Simulation summary

Crystal  Symmetry  Case  Functional  Workfunction [eV]
HfS₂Se₂Ti  P2/m  atomically thin sheet, thickness of 2 layers  LDA  5.7